{"compound": "unimolecular decomposition Si(O)H2⁻ → O⁻ + SiH2 in vacuum", "method": "ωB97M-V//ωB97X-D3(BJ)", "remark": "not checked against measurements", "dissociation energy at 0 K [eV]": 5.45}
{"compound": "gaseous RuMe(CO)", "system": "name: carbonyl(methyl)ruthenium", "method": "binary-encounter-Bethe (BEB) theory on Hartree-Fock orbitals with an ωB97M-V threshold", "remark": "not checked against measurements; Hartree-Fock's electronic state may differ from DFT's", "σ_max (total electron-impact ionization) [Å²]": 12.0, "E(σ_max) for electron-impact ionization [eV]": 78}
{"compound": "dissociative ionization of gaseous ZnH(SiH3) to ZnH⁺ + SiH3 + 2e⁻ by electron impact", "method": "r2SCAN-D4//ωB97X-D3(BJ)", "remark": "not checked against measurements", "0 K thermochemical threshold energy [eV]": 10.87}
{"compound": "baddeleyite-type HfO2", "system": "complex of an oxygen vacancy and tin at the hafnium position (V_O–Sn_Hf), 3-coordinate O site, mean O–Hf bond length 2.08 Å, spin-only moments 0 μB (charge +2) and 1 μB (charge +1), charge +2 in a higher-lying local minimum", "method": "DD-r2SCAN", "remark": "one charge is never the lowest (negative U)", "generalised configuration coordinate offset ΔQ between the +2 and +1 charge states [amu^½ Å]": 3.79, "largest shift in atomic position between the relaxed +2 and +1 charge states [Å]": 0.26}
{"compound": "ZrHfO4", "space_group": "Pc", "system": "complex of an oxygen vacancy and silicon at the hafnium position (V_O–Si_Hf), ordered phase of the alloy, minimum-energy defect configuration at each q", "method": "r2SCAN meta-GGA", "remark": "not checked against measurements", "relaxation volume at charge -1, Fermi level at the top of the valence band [Å3]": 2.9, "relaxation volume for q = -1, E_F at the CBM [Å3]": 0.8}
{"compound": "(Y, V) co-doped monoclinic ZrO2 (P21/c) with 3.12% Y and 3.12% V on the cation sites", "system": "zero external stress, random alloy modelled by one Zr30YVO64 SQS", "method": "r2SCAN+rVV10", "remark": "not checked against measurements", "calculated band gap (counting any defect levels) [eV]": 2.06}
{"compound": "bare Co(0001) surface", "system": "C atom (in C6H6N; bonded to H and 2 C, and to 2 Co of the surface) of the adsorbed product of the step aniline → NHPh* + H* (aniline dissociates at a bond to H), θ = 1.19 nm⁻²", "method": "r2SCAN ΔSCF on r2SCAN+rVV10 geometries", "remark": "not checked against measurements; the product may have lower forms", "ΔE_B(C 1s) with Φ of the adsorbate-free surface added, referenced to the C site in gaseous PhNH2 bonded to H and 2 C at heavy-atom distances of 1.39 and 1.40 Å [eV]": -0.15, "initial-state part of the C 1s shift (relative to C bonded to H and 2 C in gaseous aniline, 1.39 and 1.40 Å from its heavy neighbours, after adding the adsorbate-free surface's work function) [eV]": 2.66, "final-state (screening) part of the C 1s shift (relative to C bonded to H and 2 C in gaseous aniline, 1.39 and 1.40 Å from its heavy neighbours, after adding the adsorbate-free surface's work function) [eV]": -2.81}
{"compound": "amorphous SiO2 with 4.1 Si-CH3 per nm²", "system": "C atom (in C3H6O2; bonded to 3 H and C) of reacted EtCOOH (turned into C4H9O2 (with CH3 from the slab, on Si)), coverage 0.69 per nm²", "method": "r2SCAN ΔSCF on r2SCAN+rVV10 geometries", "remark": "not checked against measurements; one small patch, and a learned potential made the glass; other products may be lower", "core-level C 1s binding-energy shift (relative to C bonded to 3 H and C in gaseous EtCOOH) [eV]": -1.12, "initial-state part of the C 1s shift (relative to C bonded to 3 H and C in gaseous EtCOOH) [eV]": -0.27, "final-state (screening) part of the C 1s shift (relative to C bonded to 3 H and C in gaseous EtCOOH) [eV]": -0.85}
{"compound": "an isolated pair of neutral Sb and Cs atoms", "system": "lowest electronic state found, head-on collision, by centre-of-mass energy", "method": "scalar-relativistic ωB97M-V", "remark": "not checked against measurements", "closest-approach distance at 1 eV [Å]": 2.471, "closest-approach distance at 3 eV [Å]": 2.245, "closest-approach distance at 10 eV [Å]": 1.950, "closest-approach distance at 30 eV [Å]": 1.653, "closest-approach distance at 100 eV [Å]": 1.312, "closest-approach distance at 300 eV [Å]": 1.022}
{"compound": "wurtzite-structure ZnO with 16.7% of its cation sites occupied by Ca", "system": "zero external stress, random alloy modelled by one Zn40Ca8O48 SQS", "method": "DFT-LDA", "remark": "the same calculation in r2SCAN+rVV10 missed its lab check", "optical dielectric constant normal to the c-axis": 4.49, "ε∞ (E ∥ c)": 4.55}
{"compound": "an O vacancy with added NH near the interface of amorphous HfO2 on amorphous InGa3Zn2O8", "system": "0.2 Å into the amorphous HfO2 from interface 1", "method": "TASK", "remark": "one site in one model; a metastable level in HSE06; the glass itself may hold the carrier; the same calculation in HSE06 missed its lab check", "(+1/0) charge transition level above the a-InGa3Zn2O8 VBM [eV]": 0.86}
{"compound": "ferroelectric o-phase (Pca21) Hf0.5Zr0.5O2 (111) layer between two grounded Ru (0001) contacts", "system": "6 cation planes thick, ordered alloy, hcp Ru strained to fit the film, abrupt single-domain model, polarization counted from cubic fluorite, with 1/2 O added for each outermost cation at its top interface, polarized away from the top interface, at the interface that the polarization points toward", "method": "r2SCAN+rVV10", "remark": "not checked against measurements", "O(film)–Ru(electrode) contacts per unit interface area [per nm²]": 6.6, "d_min(O_film–Ru_electrode) [Å]": 2.04, "avg. contact length, film O to electrode Ru [Å]": 2.09, "Zr(film)–Ru(electrode) contacts per unit interface area [per nm²]": 17.7, "d_min(Zr_film–Ru_electrode) [Å]": 2.97, "avg. contact length, film Zr to electrode Ru [Å]": 3.42}
{"compound": "4H-SiC", "system": "complex of hydrogen at an interstitial site and a carbon-on-silicon antisite (H_i–C_Si), 4H polytype, charge +1, on the Si site with 4 C at 1.88 to 1.89 Å, atom: C with 3 C at 1.53 to 1.54 Å, part of the defect", "method": "r2SCAN meta-GGA", "ground-state q_Bader(C) [e]": -0.03}
{"compound": "substitutional nitrogen impurity on a host site 4.0 Å below the stepped (321) face of molybdenum", "system": "optimized geometry has N off its nominal site", "method": "RPBE on rescaled rev-vdW-DF2 geometries", "remark": "the same calculation in rev-vdW-DF2 missed its lab check on pure metals", "formation energy of substitutional N at the Mo site relative to NH3(g) − 3/2 H2(g) and Mo(s) [eV]": 2.72}
{"compound": "bare Ru(0001) surface", "system": "Ru atom (bonded to 7 C, and to 3 Ru of the surface) of intact adsorbed tricarbonyl(2,3-dimethylbutadiene)ruthenium, θ = 0.99 nm⁻²", "method": "r2SCAN on r2SCAN+rVV10 geometries", "remark": "at best metastable, as a reacted form is lower", "Bader atomic charge q(Ru) in the electronic ground state [e]": 0.68, "Bader charge on core-ionised Ru, counting the hole's positive charge [e]": 0.28, "extra electrons in the adsorbate's Bader volumes with the core hole relative to the ground state (overestimate of charge transfer)": 0.93}
{"compound": "Al-doped rutile TiO2 with 1 Al replacing Ti and 1 interstitial H per 8 formula units", "system": "most stable configuration found, (110)-oriented film coherently strained on RuO2, P1 symmetry, ideal rutile axes with a ≤ b", "method": "r2SCAN+rVV10", "remark": "not checked against measurements; the cell is polar, so this may be a frozen ferroelectric's response; undoped rutile TiO2 comes out much too soft; includes local shifts around the defects", "polarization P from ionic displacements and formal charges [μC/cm²]": 23.0}